Relaxed structures from a DFT study of an adlayer of acac on Al-terminated Ni2Al3(10-11)

They can include metastable forms and reference structures, such as a clean host or a free molecule. Learned potentials proposed many of the starting structures, and made any amorphous part.

A slab (Al96C15H21Ni48O6), relaxed in rev-vdW-DF2 with the first 80 atoms held:
186
Lattice="14.4624 0 0 -5.5086 13.3723 0 0 0 27.5" pbc="T T F"
Al 3.022 0.398 6
Al 11.372 2.069 6
Al 5.26 3.741 6
Al -0.852 5.412 6
Al 7.498 7.084 6
Al 1.386 8.755 6
Al 9.737 10.427 6
Al 3.625 12.099 6
Al 5.679 1.039 6.108
Al 8.526 1.554 6.054
Al -0.432 2.711 6.108
Al 2.414 3.226 6.054
Al 7.918 4.382 6.108
Al 10.764 4.897 6.054
Al 1.806 6.054 6.108
Al 4.652 6.569 6.054
Al 10.156 7.725 6.108
Al -1.46 8.24 6.054
Al 4.044 9.397 6.108
Al 6.891 9.912 6.054
Al -2.068 11.068 6.108
Al 0.779 11.583 6.054
Al 6.283 12.74 6.108
Al -5.333 13.255 6.054
Ni 1.365 1.507 7.418
Ni 9.716 3.178 7.418
Ni 3.604 4.85 7.418
Ni -2.508 6.521 7.418
Ni 5.842 8.193 7.418
Ni -0.27 9.864 7.418
Ni 8.081 11.536 7.418
Ni 1.969 13.207 7.418
Ni 10.133 0.478 7.528
Ni 4.022 2.149 7.528
Ni 12.372 3.821 7.528
Ni 6.26 5.492 7.528
Ni 0.148 7.164 7.528
Ni 8.498 8.835 7.528
Ni 2.386 10.507 7.528
Ni -3.725 12.178 7.528
Al 5.819 0.945 8.839
Al -0.292 2.617 8.839
Al 8.058 4.288 8.839
Al 1.946 5.96 8.839
Al 10.296 7.631 8.839
Al 4.184 9.303 8.839
Al -1.928 10.974 8.839
Al 6.423 12.646 8.839
Al 2.973 0.43 8.892
Al 8.477 1.587 8.946
Al 11.324 2.102 8.892
Al 2.365 3.258 8.946
Al 5.212 3.773 8.892
Al 10.716 4.929 8.946
Al -0.9 5.445 8.892
Al 4.604 6.601 8.946
Al 7.45 7.116 8.892
Al -1.508 8.273 8.946
Al 1.338 8.788 8.892
Al 6.843 9.944 8.946
Al 9.689 10.459 8.892
Al 0.73 11.616 8.946
Al 3.577 12.131 8.892
Al -5.381 13.287 8.946
Ni 10.275 0.383 10.257
Ni 4.163 2.054 10.257
Ni 12.514 3.726 10.257
Ni 6.402 5.397 10.257
Ni 0.29 7.069 10.257
Ni 8.64 8.74 10.257
Ni 2.529 10.412 10.257
Ni -3.583 12.083 10.257
Ni 12.932 1.025 10.366
Ni 6.82 2.696 10.366
Ni 0.708 4.368 10.366
Ni 9.058 6.04 10.366
Ni 2.946 7.711 10.366
Ni -3.166 9.383 10.366
Ni 5.185 11.054 10.366
Ni -0.927 12.726 10.366
Al 4.733 6.535 11.641
Al 6.986 9.847 11.648
Al 2.918 0.457 11.738
Al 5.794 0.958 11.706
Al 8.616 1.49 11.666
Al 2.498 3.149 11.654
Al 5.172 3.806 11.742
Al 8.043 4.292 11.688
Al 10.848 4.825 11.686
Al -0.953 5.475 11.746
Al 1.925 5.988 11.72
Al 10.273 7.648 11.706
Al -1.377 8.198 11.668
Al 0.865 11.499 11.677
Al 3.531 12.154 11.744
Al 6.413 12.667 11.719
Al -5.236 13.208 11.711
Al 11.272 2.136 11.784
Al -0.344 2.653 11.759
Al 7.405 7.143 11.765
Al 1.296 8.812 11.789
Al 4.117 9.341 11.766
Al 9.65 10.5 11.757
Al -1.974 11.013 11.756
Ni 6.943 2.603 13.097
Ni 0.886 4.263 13.112
Ni 5.364 10.938 13.099
Ni -0.741 12.617 13.142
Ni 13.067 0.97 13.209
Ni 3.565 4.88 13.221
Ni 9.183 5.923 13.154
Ni -2.598 6.542 13.245
Ni 3.117 7.63 13.233
Ni -3.042 9.328 13.167
Ni 1.905 13.241 13.229
Ni 1.261 1.555 13.293
Ni 9.598 3.226 13.292
Ni 5.744 8.249 13.266
Ni -0.358 9.898 13.278
Ni 8.068 11.587 13.257
Al 3.125 0.524 14.374
Al 5.204 3.613 14.44
Al 7.762 4.454 14.427
Al -0.704 5.594 14.388
Al 4.969 6.339 14.404
Al 3.781 12.289 14.38
Al 5.726 1.015 14.497
Al 8.538 1.497 14.515
Al 11.172 1.82 14.505
Al 2.537 3.144 14.474
Al 1.885 5.968 14.486
Al 7.561 7.185 14.473
Al 10.162 7.685 14.453
Al -1.432 8.161 14.508
Al 1.215 8.515 14.525
Al 7.018 9.841 14.451
Al 9.627 10.249 14.485
Al 0.87 11.512 14.542
Al 6.35 12.644 14.482
Al 10.81 4.817 14.561
Al -0.372 2.701 14.685
Al 4.124 9.355 14.714
Al -1.986 10.999 14.683
Al -5.287 13.213 14.664
O -1.173 4.199 15.495
O 3.339 10.886 15.489
O -2.777 12.496 15.483
C 11.96 4.157 16.149
C 2.003 10.844 16.137
C -4.079 12.465 16.192
O -0.594 1.776 16.329
O -2.157 10.078 16.348
O 3.94 8.491 16.379
C 11.681 2.719 16.53
C 1.73 9.398 16.518
C -4.354 11.014 16.541
C 12.673 1.782 16.871
C 2.744 8.49 16.903
C -3.351 10.086 16.895
H 10.739 2.603 17.079
H -2.157 6.069 17.115
H 0.788 9.286 17.071
H 9.169 10.885 17.093
H 2.28 12.774 17.104
H 1.814 0.974 17.224
C 12.042 5.035 17.391
H 2.833 6.416 17.449
H 11.12 7.994 17.367
C 2.065 11.727 17.376
H 7.208 13.061 17.371
C -3.892 13.289 17.461
C 12.374 0.644 17.802
C -3.631 8.952 17.831
H 11.071 5.056 17.911
C 2.467 7.371 17.861
H 1.095 11.709 17.899
H 11.304 0.574 18.034
H -3.042 12.89 18.045
H -1.652 4.656 18.091
H 1.4 7.286 18.102
H 9.776 8.908 18.128
H 2.849 11.376 18.073
H -4.796 13.252 18.083
H 12.931 0.801 18.742
H -3.008 9.076 18.733
H 3.03 7.558 18.791

A slab (Al96C15H21Ni48O6), relaxed in rev-vdW-DF2 with the first 80 atoms held:
186
Lattice="14.4624 0 0 -5.5086 13.3723 0 0 0 27.5" pbc="T T F"
Al 3.022 0.398 6
Al 11.372 2.069 6
Al 5.26 3.741 6
Al -0.852 5.412 6
Al 7.498 7.084 6
Al 1.386 8.755 6
Al 9.737 10.427 6
Al 3.625 12.099 6
Al 5.679 1.039 6.108
Al 8.526 1.554 6.054
Al -0.432 2.711 6.108
Al 2.414 3.226 6.054
Al 7.918 4.382 6.108
Al 10.764 4.897 6.054
Al 1.806 6.054 6.108
Al 4.652 6.569 6.054
Al 10.156 7.725 6.108
Al -1.46 8.24 6.054
Al 4.044 9.397 6.108
Al 6.891 9.912 6.054
Al -2.068 11.068 6.108
Al 0.779 11.583 6.054
Al 6.283 12.74 6.108
Al -5.333 13.255 6.054
Ni 1.365 1.507 7.418
Ni 9.716 3.178 7.418
Ni 3.604 4.85 7.418
Ni -2.508 6.521 7.418
Ni 5.842 8.193 7.418
Ni -0.27 9.864 7.418
Ni 8.081 11.536 7.418
Ni 1.969 13.207 7.418
Ni 10.133 0.478 7.528
Ni 4.022 2.149 7.528
Ni 12.372 3.821 7.528
Ni 6.26 5.492 7.528
Ni 0.148 7.164 7.528
Ni 8.498 8.835 7.528
Ni 2.386 10.507 7.528
Ni -3.725 12.178 7.528
Al 5.819 0.945 8.839
Al -0.292 2.617 8.839
Al 8.058 4.288 8.839
Al 1.946 5.96 8.839
Al 10.296 7.631 8.839
Al 4.184 9.303 8.839
Al -1.928 10.974 8.839
Al 6.423 12.646 8.839
Al 2.973 0.43 8.892
Al 8.477 1.587 8.946
Al 11.324 2.102 8.892
Al 2.365 3.258 8.946
Al 5.212 3.773 8.892
Al 10.716 4.929 8.946
Al -0.9 5.445 8.892
Al 4.604 6.601 8.946
Al 7.45 7.116 8.892
Al -1.508 8.273 8.946
Al 1.338 8.788 8.892
Al 6.843 9.944 8.946
Al 9.689 10.459 8.892
Al 0.73 11.616 8.946
Al 3.577 12.131 8.892
Al -5.381 13.287 8.946
Ni 10.275 0.383 10.257
Ni 4.163 2.054 10.257
Ni 12.514 3.726 10.257
Ni 6.402 5.397 10.257
Ni 0.29 7.069 10.257
Ni 8.64 8.74 10.257
Ni 2.529 10.412 10.257
Ni -3.583 12.083 10.257
Ni 12.932 1.025 10.366
Ni 6.82 2.696 10.366
Ni 0.708 4.368 10.366
Ni 9.058 6.04 10.366
Ni 2.946 7.711 10.366
Ni -3.166 9.383 10.366
Ni 5.185 11.054 10.366
Ni -0.927 12.726 10.366
Al 0.865 11.521 11.622
Al 5.798 0.97 11.718
Al 8.623 1.527 11.662
Al 11.279 2.138 11.746
Al 2.474 3.155 11.674
Al 10.865 4.828 11.678
Al 1.919 5.965 11.713
Al 4.738 6.496 11.689
Al 10.285 7.654 11.714
Al -1.369 8.202 11.661
Al 4.172 9.307 11.682
Al 6.977 9.841 11.669
Al 3.539 12.164 11.745
Al 6.397 12.657 11.718
Al -5.24 13.187 11.683
Al 2.924 0.455 11.755
Al -0.353 2.637 11.753
Al 5.159 3.801 11.777
Al 8.009 4.326 11.754
Al -0.945 5.479 11.752
Al 7.395 7.145 11.756
Al 1.297 8.816 11.763
Al 9.646 10.488 11.773
Al -1.982 11.026 11.758
Ni 9.243 5.931 13.132
Ni 5.311 10.959 13.104
Ni 13.088 0.879 13.16
Ni 6.954 2.643 13.19
Ni 0.786 4.261 13.171
Ni -2.535 6.559 13.237
Ni 3.09 7.619 13.157
Ni -3.023 9.342 13.176
Ni -0.703 12.591 13.155
Ni 1.945 13.259 13.224
Ni 1.259 1.543 13.269
Ni 9.637 3.254 13.275
Ni 3.536 4.872 13.272
Ni 5.716 8.245 13.277
Ni -0.351 9.935 13.255
Ni 8.009 11.534 13.26
Al 3.163 0.588 14.401
Al 11.275 1.904 14.396
Al 7.638 7.281 14.398
Al 3.9 9.503 14.42
Al 1.13 11.373 14.373
Al 3.724 12.204 14.444
Al 5.755 0.952 14.476
Al 8.647 1.487 14.485
Al 2.44 3.169 14.522
Al 5.088 3.492 14.512
Al -0.73 5.606 14.485
Al 1.842 6.045 14.457
Al 10.234 7.655 14.472
Al -1.359 8.184 14.479
Al 1.301 8.639 14.47
Al 6.908 9.847 14.519
Al 9.567 10.171 14.502
Al 6.318 12.682 14.517
Al 10.881 4.869 14.56
Al 4.717 6.495 14.564
Al -5.266 13.143 14.561
Al -0.386 2.644 14.677
Al 7.986 4.361 14.681
Al -1.978 11.064 14.672
O 12.399 2.813 15.529
O 7.193 5.869 15.499
O -2.785 12.548 15.502
C 11.944 4.072 16.165
C 5.863 5.817 16.152
C -4.116 12.472 16.151
O 0.427 3.167 16.317
O 7.806 3.451 16.34
O -2.134 10.125 16.312
C 5.604 4.371 16.531
C -4.348 11.021 16.529
C -1.274 4.842 16.559
C 6.614 3.451 16.883
C -0.034 4.261 16.884
C -3.324 10.111 16.864
H 1.631 1.029 17.134
H 10.239 3.113 17.127
H 4.67 4.245 17.093
H -1.504 5.754 17.123
H 6.126 7.747 17.122
H 9.187 10.88 17.097
H 1.878 5.154 17.262
H -3.244 8.018 17.337
H 6.685 1.363 17.384
C 11.131 3.698 17.399
C 5.924 6.697 17.394
C -4.072 13.349 17.396
C 6.345 2.316 17.824
C 0.936 4.942 17.801
C -3.575 8.965 17.798
H 10.784 4.61 17.912
H 4.96 6.669 17.926
H -5.042 13.312 17.918
H 5.284 2.239 18.092
H 11.744 3.108 18.107
H 6.717 6.353 18.083
H 9.832 8.884 18.084
H -3.285 13.001 18.092
H 0.541 5.878 18.214
H 1.184 4.253 18.625
H 6.936 2.474 18.743
H -2.967 9.114 18.707

A slab (Al96C15H21Ni48O6), relaxed in rev-vdW-DF2 with the first 80 atoms held:
186
Lattice="14.4624 0 0 -5.5086 13.3723 0 0 0 27.5" pbc="T T F"
Al 3.022 0.398 6
Al 11.372 2.069 6
Al 5.26 3.741 6
Al -0.852 5.412 6
Al 7.498 7.084 6
Al 1.386 8.755 6
Al 9.737 10.427 6
Al 3.625 12.099 6
Al 5.679 1.039 6.108
Al 8.526 1.554 6.054
Al -0.432 2.711 6.108
Al 2.414 3.226 6.054
Al 7.918 4.382 6.108
Al 10.764 4.897 6.054
Al 1.806 6.054 6.108
Al 4.652 6.569 6.054
Al 10.156 7.725 6.108
Al -1.46 8.24 6.054
Al 4.044 9.397 6.108
Al 6.891 9.912 6.054
Al -2.068 11.068 6.108
Al 0.779 11.583 6.054
Al 6.283 12.74 6.108
Al -5.333 13.255 6.054
Ni 1.365 1.507 7.418
Ni 9.716 3.178 7.418
Ni 3.604 4.85 7.418
Ni -2.508 6.521 7.418
Ni 5.842 8.193 7.418
Ni -0.27 9.864 7.418
Ni 8.081 11.536 7.418
Ni 1.969 13.207 7.418
Ni 10.133 0.478 7.528
Ni 4.022 2.149 7.528
Ni 12.372 3.821 7.528
Ni 6.26 5.492 7.528
Ni 0.148 7.164 7.528
Ni 8.498 8.835 7.528
Ni 2.386 10.507 7.528
Ni -3.725 12.178 7.528
Al 5.819 0.945 8.839
Al -0.292 2.617 8.839
Al 8.058 4.288 8.839
Al 1.946 5.96 8.839
Al 10.296 7.631 8.839
Al 4.184 9.303 8.839
Al -1.928 10.974 8.839
Al 6.423 12.646 8.839
Al 2.973 0.43 8.892
Al 8.477 1.587 8.946
Al 11.324 2.102 8.892
Al 2.365 3.258 8.946
Al 5.212 3.773 8.892
Al 10.716 4.929 8.946
Al -0.9 5.445 8.892
Al 4.604 6.601 8.946
Al 7.45 7.116 8.892
Al -1.508 8.273 8.946
Al 1.338 8.788 8.892
Al 6.843 9.944 8.946
Al 9.689 10.459 8.892
Al 0.73 11.616 8.946
Al 3.577 12.131 8.892
Al -5.381 13.287 8.946
Ni 10.275 0.383 10.257
Ni 4.163 2.054 10.257
Ni 12.514 3.726 10.257
Ni 6.402 5.397 10.257
Ni 0.29 7.069 10.257
Ni 8.64 8.74 10.257
Ni 2.529 10.412 10.257
Ni -3.583 12.083 10.257
Ni 12.932 1.025 10.366
Ni 6.82 2.696 10.366
Ni 0.708 4.368 10.366
Ni 9.058 6.04 10.366
Ni 2.946 7.711 10.366
Ni -3.166 9.383 10.366
Ni 5.185 11.054 10.366
Ni -0.927 12.726 10.366
Al -1.376 8.168 11.618
Al 5.769 0.979 11.748
Al 8.618 1.475 11.672
Al 11.276 2.127 11.73
Al -0.315 2.635 11.722
Al 2.503 3.158 11.691
Al 8.043 4.309 11.708
Al 10.853 4.851 11.66
Al 1.93 5.959 11.684
Al 4.743 6.507 11.671
Al 1.302 8.819 11.746
Al 4.169 9.323 11.717
Al 6.972 9.859 11.716
Al -1.955 10.997 11.714
Al 0.868 11.547 11.656
Al -5.25 13.183 11.666
Al 2.93 0.461 11.771
Al 5.154 3.802 11.754
Al -0.94 5.47 11.762
Al 7.408 7.154 11.783
Al 10.241 7.677 11.761
Al 9.635 10.484 11.751
Al 3.524 12.165 11.762
Al 6.368 12.683 11.762
Ni 13.098 0.928 13.105
Ni 6.994 2.584 13.122
Ni 3.068 7.611 13.091
Ni -2.939 9.235 13.146
Ni 9.675 3.202 13.221
Ni 0.847 4.263 13.181
Ni 9.2 5.983 13.176
Ni -0.317 9.893 13.21
Ni 5.311 11.001 13.219
Ni -0.801 12.667 13.178
Ni 1.321 1.538 13.257
Ni 3.48 4.908 13.279
Ni -2.597 6.561 13.26
Ni 5.777 8.221 13.293
Ni 7.965 11.575 13.291
Ni 1.874 13.266 13.265
Al 11.507 2.212 14.373
Al 5.399 3.941 14.395
Al 1.663 6.16 14.422
Al -1.12 8.009 14.37
Al 1.468 8.854 14.449
Al 9.873 10.591 14.383
Al 2.864 0.154 14.504
Al 8.607 1.495 14.538
Al -0.383 2.649 14.522
Al 7.995 4.303 14.465
Al 10.857 4.798 14.488
Al -0.94 5.271 14.463
Al 4.666 6.512 14.521
Al 7.332 6.828 14.512
Al 4.04 9.34 14.469
Al -2.004 10.977 14.471
Al 0.861 11.494 14.464
Al 3.464 11.928 14.489
Al -5.277 13.196 14.503
Al 2.49 3.149 14.568
Al 5.74 1.008 14.676
Al 10.25 7.686 14.669
Al 6.925 9.852 14.659
Al 6.349 12.713 14.708
O 11.072 0.849 15.521
O 4.962 2.524 15.492
O 9.441 9.17 15.46
C 9.729 0.825 16.148
C 3.636 2.472 16.154
C 8.143 9.12 16.176
O 5.59 0.113 16.346
O 10.087 6.761 16.321
O 6.1 11.791 16.349
C 3.381 1.024 16.531
C 7.88 7.665 16.525
C 3.923 12.763 16.533
C 4.395 0.11 16.887
C 8.9 6.753 16.875
C 4.901 11.814 16.882
H 2.444 0.893 17.086
H 10.071 2.74 17.108
H 3.907 4.401 17.123
H 6.953 7.535 17.098
H 2.969 12.659 17.064
H 8.515 11.001 17.212
C 9.791 1.71 17.385
C 3.704 3.351 17.395
H 8.934 4.664 17.364
H 4.909 9.718 17.371
C 8.326 9.941 17.447
H -1.019 11.4 17.404
C 8.645 5.623 17.825
C 4.579 10.677 17.806
C -1.381 12.35 17.832
H 8.807 1.743 17.879
H 2.743 3.324 17.932
H 9.177 9.546 18.032
H 3.507 10.622 18.032
H 10.539 1.332 18.106
H 4.501 3.005 18.08
H 7.596 5.574 18.141
H 7.421 9.9 18.069
H -2.445 12.26 18.083
H 9.285 5.759 18.713
H 5.134 10.82 18.749
H -0.81 12.526 18.76

A slab (Al96C15H21Ni48O6), relaxed in rev-vdW-DF2 with the first 80 atoms held:
186
Lattice="14.4624 0 0 -5.5086 13.3723 0 0 0 27.5" pbc="T T F"
Al 3.022 0.398 6
Al 11.372 2.069 6
Al 5.26 3.741 6
Al -0.852 5.412 6
Al 7.498 7.084 6
Al 1.386 8.755 6
Al 9.737 10.427 6
Al 3.625 12.099 6
Al 5.679 1.039 6.108
Al 8.526 1.554 6.054
Al -0.432 2.711 6.108
Al 2.414 3.226 6.054
Al 7.918 4.382 6.108
Al 10.764 4.897 6.054
Al 1.806 6.054 6.108
Al 4.652 6.569 6.054
Al 10.156 7.725 6.108
Al -1.46 8.24 6.054
Al 4.044 9.397 6.108
Al 6.891 9.912 6.054
Al -2.068 11.068 6.108
Al 0.779 11.583 6.054
Al 6.283 12.74 6.108
Al -5.333 13.255 6.054
Ni 1.365 1.507 7.418
Ni 9.716 3.178 7.418
Ni 3.604 4.85 7.418
Ni -2.508 6.521 7.418
Ni 5.842 8.193 7.418
Ni -0.27 9.864 7.418
Ni 8.081 11.536 7.418
Ni 1.969 13.207 7.418
Ni 10.133 0.478 7.528
Ni 4.022 2.149 7.528
Ni 12.372 3.821 7.528
Ni 6.26 5.492 7.528
Ni 0.148 7.164 7.528
Ni 8.498 8.835 7.528
Ni 2.386 10.507 7.528
Ni -3.725 12.178 7.528
Al 5.819 0.945 8.839
Al -0.292 2.617 8.839
Al 8.058 4.288 8.839
Al 1.946 5.96 8.839
Al 10.296 7.631 8.839
Al 4.184 9.303 8.839
Al -1.928 10.974 8.839
Al 6.423 12.646 8.839
Al 2.973 0.43 8.892
Al 8.477 1.587 8.946
Al 11.324 2.102 8.892
Al 2.365 3.258 8.946
Al 5.212 3.773 8.892
Al 10.716 4.929 8.946
Al -0.9 5.445 8.892
Al 4.604 6.601 8.946
Al 7.45 7.116 8.892
Al -1.508 8.273 8.946
Al 1.338 8.788 8.892
Al 6.843 9.944 8.946
Al 9.689 10.459 8.892
Al 0.73 11.616 8.946
Al 3.577 12.131 8.892
Al -5.381 13.287 8.946
Ni 10.275 0.383 10.257
Ni 4.163 2.054 10.257
Ni 12.514 3.726 10.257
Ni 6.402 5.397 10.257
Ni 0.29 7.069 10.257
Ni 8.64 8.74 10.257
Ni 2.529 10.412 10.257
Ni -3.583 12.083 10.257
Ni 12.932 1.025 10.366
Ni 6.82 2.696 10.366
Ni 0.708 4.368 10.366
Ni 9.058 6.04 10.366
Ni 2.946 7.711 10.366
Ni -3.166 9.383 10.366
Ni 5.185 11.054 10.366
Ni -0.927 12.726 10.366
Al 0.856 11.542 11.643
Al 8.62 1.479 11.651
Al 11.283 2.147 11.725
Al 2.483 3.159 11.715
Al 5.159 3.795 11.748
Al 8.043 4.299 11.707
Al 10.879 4.856 11.682
Al 1.917 5.97 11.724
Al 4.748 6.512 11.674
Al -1.365 8.17 11.674
Al 1.304 8.828 11.743
Al 4.185 9.312 11.698
Al 6.975 9.846 11.693
Al -1.958 11.015 11.734
Al 6.384 12.656 11.711
Al -5.235 13.214 11.661
Al 2.943 0.471 11.819
Al 5.754 0.977 11.784
Al -0.349 2.66 11.766
Al -0.951 5.477 11.783
Al 7.404 7.151 11.78
Al 10.233 7.655 11.759
Al 9.623 10.483 11.751
Al 3.534 12.148 11.771
Ni -3.043 9.297 12.992
Ni 13.055 0.921 13.073
Ni 7.013 2.582 13.105
Ni 9.214 5.911 13.136
Ni 3.097 7.622 13.114
Ni 9.686 3.222 13.218
Ni 0.802 4.277 13.227
Ni -0.333 9.898 13.2
Ni 5.338 10.944 13.199
Ni 7.994 11.584 13.203
Ni -0.754 12.612 13.239
Ni 1.271 1.584 13.295
Ni 3.545 4.884 13.276
Ni -2.579 6.619 13.288
Ni 5.764 8.281 13.332
Ni 1.889 13.259 13.288
Al 11.296 1.908 14.361
Al 5.41 3.87 14.381
Al 7.416 6.921 14.449
Al 1.265 8.592 14.42
Al 3.872 9.476 14.429
Al 9.908 10.743 14.401
Al 1.097 11.32 14.39
Al 2.806 0.054 14.524
Al 8.674 1.495 14.465
Al 7.99 4.324 14.494
Al 10.864 4.863 14.531
Al -0.727 5.714 14.517
Al 1.891 6.053 14.49
Al 4.754 6.508 14.515
Al 3.702 12.195 14.473
Al 6.332 12.721 14.505
Al -5.349 13.238 14.494
Al -1.47 8.307 14.628
Al 7.088 9.886 14.6
Al -1.994 10.873 14.6
Al 5.74 0.912 14.722
Al -0.379 2.668 14.713
Al 2.46 3.169 14.652
Al 10.264 7.728 14.687
O 4.955 2.443 15.434
O 12.393 2.813 15.516
O 8.59 7.807 15.541
O -2.189 9.482 15.943
C 11.903 4.066 16.138
C 8.344 9.153 16.138
C 3.656 2.417 16.156
C 9.747 9.832 16.205
C -3.54 8.844 16.304
O 5.548 0.06 16.392
O 0.394 3.233 16.358
C 3.343 0.968 16.5
C -1.347 4.87 16.546
C 4.346 0.052 16.902
C -0.097 4.332 16.892
H 9.738 10.582 17.024
H 2.401 0.875 17.056
H 10.201 3.084 17.075
H -1.614 5.774 17.103
H 4.071 4.282 17.212
H 1.798 5.248 17.345
C 3.859 3.221 17.433
C 11.079 3.686 17.362
H 6.69 8.433 17.353
C 7.65 8.962 17.475
H -1.093 11.346 17.474
H -2.404 7.624 17.704
C -3.319 8.238 17.675
C 0.816 5.078 17.817
H 10.712 4.594 17.866
H 7.437 9.946 17.922
C -1.454 12.312 17.862
H 4.708 2.814 18.012
H 10.294 7.593 17.951
H 11.684 3.103 18.08
H 2.956 3.173 18.057
H 0.391 6.043 18.12
H -2.524 12.236 18.093
H 8.271 8.389 18.186
H -3.219 9.021 18.452
H 0.991 4.466 18.717
H -0.903 12.511 18.797

A slab (Al96C20H28Ni48O8), relaxed in rev-vdW-DF2 with the first 80 atoms held:
200
Lattice="14.4624 0 0 -5.5086 13.3723 0 0 0 27.5" pbc="T T F"
Al 3.022 0.398 6
Al 11.372 2.069 6
Al 5.26 3.741 6
Al -0.852 5.412 6
Al 7.498 7.084 6
Al 1.386 8.755 6
Al 9.737 10.427 6
Al 3.625 12.099 6
Al 5.679 1.039 6.108
Al 8.526 1.554 6.054
Al -0.432 2.711 6.108
Al 2.414 3.226 6.054
Al 7.918 4.382 6.108
Al 10.764 4.897 6.054
Al 1.806 6.054 6.108
Al 4.652 6.569 6.054
Al 10.156 7.725 6.108
Al -1.46 8.24 6.054
Al 4.044 9.397 6.108
Al 6.891 9.912 6.054
Al -2.068 11.068 6.108
Al 0.779 11.583 6.054
Al 6.283 12.74 6.108
Al -5.333 13.255 6.054
Ni 1.365 1.507 7.418
Ni 9.716 3.178 7.418
Ni 3.604 4.85 7.418
Ni -2.508 6.521 7.418
Ni 5.842 8.193 7.418
Ni -0.27 9.864 7.418
Ni 8.081 11.536 7.418
Ni 1.969 13.207 7.418
Ni 10.133 0.478 7.528
Ni 4.022 2.149 7.528
Ni 12.372 3.821 7.528
Ni 6.26 5.492 7.528
Ni 0.148 7.164 7.528
Ni 8.498 8.835 7.528
Ni 2.386 10.507 7.528
Ni -3.725 12.178 7.528
Al 5.819 0.945 8.839
Al -0.292 2.617 8.839
Al 8.058 4.288 8.839
Al 1.946 5.96 8.839
Al 10.296 7.631 8.839
Al 4.184 9.303 8.839
Al -1.928 10.974 8.839
Al 6.423 12.646 8.839
Al 2.973 0.43 8.892
Al 8.477 1.587 8.946
Al 11.324 2.102 8.892
Al 2.365 3.258 8.946
Al 5.212 3.773 8.892
Al 10.716 4.929 8.946
Al -0.9 5.445 8.892
Al 4.604 6.601 8.946
Al 7.45 7.116 8.892
Al -1.508 8.273 8.946
Al 1.338 8.788 8.892
Al 6.843 9.944 8.946
Al 9.689 10.459 8.892
Al 0.73 11.616 8.946
Al 3.577 12.131 8.892
Al -5.381 13.287 8.946
Ni 10.275 0.383 10.257
Ni 4.163 2.054 10.257
Ni 12.514 3.726 10.257
Ni 6.402 5.397 10.257
Ni 0.29 7.069 10.257
Ni 8.64 8.74 10.257
Ni 2.529 10.412 10.257
Ni -3.583 12.083 10.257
Ni 12.932 1.025 10.366
Ni 6.82 2.696 10.366
Ni 0.708 4.368 10.366
Ni 9.058 6.04 10.366
Ni 2.946 7.711 10.366
Ni -3.166 9.383 10.366
Ni 5.185 11.054 10.366
Ni -0.927 12.726 10.366
Al 2.916 0.458 11.746
Al 5.802 0.963 11.699
Al 8.614 1.51 11.661
Al 2.502 3.153 11.662
Al 8.009 4.319 11.742
Al 10.854 4.812 11.667
Al -0.946 5.472 11.737
Al 1.937 5.979 11.716
Al 4.743 6.518 11.71
Al 7.393 7.144 11.746
Al 10.279 7.649 11.699
Al -1.372 8.196 11.661
Al 6.979 9.839 11.662
Al -1.977 11.005 11.742
Al 0.869 11.498 11.667
Al 3.531 12.159 11.736
Al 6.415 12.665 11.716
Al -5.242 13.204 11.71
Al 11.273 2.131 11.772
Al -0.349 2.651 11.754
Al 5.17 3.812 11.764
Al 1.287 8.817 11.772
Al 4.128 9.337 11.754
Al 9.647 10.498 11.764
Ni 0.871 4.266 13.085
Ni 9.233 5.921 13.108
Ni 5.348 10.952 13.085
Ni -0.753 12.607 13.108
Ni 13.062 0.97 13.209
Ni 6.939 2.64 13.152
Ni -2.564 6.541 13.209
Ni 3.076 7.656 13.209
Ni -3.046 9.326 13.151
Ni 1.913 13.228 13.209
Ni 1.246 1.554 13.284
Ni 9.615 3.218 13.261
Ni 3.576 4.882 13.259
Ni 5.723 8.24 13.284
Ni -0.37 9.904 13.261
Ni 8.053 11.568 13.259
Al 3.143 0.567 14.38
Al 5.735 0.961 14.449
Al -0.702 5.595 14.376
Al 7.621 7.253 14.38
Al 10.213 7.646 14.45
Al 3.775 12.282 14.375
Al 8.546 1.478 14.493
Al 11.172 1.833 14.497
Al 2.471 3.17 14.491
Al 5.108 3.497 14.49
Al 10.842 4.826 14.518
Al 1.866 5.962 14.477
Al -1.439 8.164 14.493
Al 1.187 8.519 14.498
Al 6.948 9.856 14.491
Al 9.585 10.183 14.49
Al 0.857 11.512 14.518
Al 6.343 12.648 14.477
Al 4.699 6.511 14.641
Al -5.286 13.197 14.641
Al -0.374 2.694 14.693
Al 7.981 4.322 14.656
Al 4.103 9.381 14.693
Al -2.004 11.008 14.656
O -1.157 4.206 15.498
O 7.205 5.823 15.458
O 3.32 10.893 15.498
O -2.781 12.508 15.459
C 11.962 4.172 16.126
C 1.978 10.86 16.126
C 5.904 5.782 16.169
C -4.082 12.467 16.169
O -0.615 1.78 16.341
O 7.83 3.405 16.328
O 3.863 8.468 16.341
O -2.156 10.091 16.328
C 11.666 2.739 16.515
C 5.631 4.33 16.521
C 1.681 9.426 16.515
C -4.355 11.014 16.52
C 12.648 1.796 16.87
C 6.638 3.408 16.877
C 2.664 8.484 16.871
C -3.348 10.093 16.877
H 10.714 2.637 17.05
H 4.695 4.205 17.08
H -2.168 6.09 17.086
H 0.73 9.325 17.052
H 9.171 10.889 17.078
H 2.31 12.778 17.084
H 1.803 0.976 17.203
H 6.281 7.664 17.202
H 6.684 1.323 17.388
C 12.022 5.058 17.364
H 2.683 6.391 17.377
C 6.087 6.605 17.439
H -3.29 8.011 17.396
C 2.037 11.746 17.363
H 7.154 13.074 17.371
C -3.9 13.29 17.439
C 12.331 0.663 17.801
C 6.366 2.283 17.828
C 2.349 7.352 17.804
C -3.62 8.969 17.828
H 11.039 5.086 17.861
H 1.054 11.774 17.86
H 11.259 0.606 18.028
H 6.935 6.208 18.026
H 1.277 7.294 18.031
H -3.052 12.892 18.027
H 5.306 2.223 18.108
H -1.689 4.683 18.084
H 5.18 6.568 18.059
H 9.781 8.902 18.098
H 2.788 11.371 18.084
H -4.807 13.252 18.058
H 12.886 0.812 18.743
H 6.969 2.439 18.739
H 2.903 7.506 18.747
H -3.028 9.133 18.746
